Simulation summary

Q: What does DFT-PBE give for cubic TiSrO3 ((001) plane strained biaxially by +1%)?
A: The strain energy is 2.571 meV atom⁻¹ and the average in-plane normal stress (+ tensile, − compressive) is 3.285 GPa.